{"formula": "HfMoCo2Si2", "sg": "Pmn21, No. 31", "xc": "RPBE", "remark": "+0.14 eV on another face", "difference in adsorption energy (H minus NH2) calculated with the RPBE functional [eV]": -0.08}